Computed values

* cubic Ag6MnTaSe8 [F-43m, no. 216]: DFT-r2SCAN bulk modulus 21 GPa